DFT results

Compound, Space group, Functional, Density of states within about 0.2 eV of the Fermi level [states/eV per atom]
rhombohedral Zr₃NbC₄, R3̄m, r2SCAN, 0.248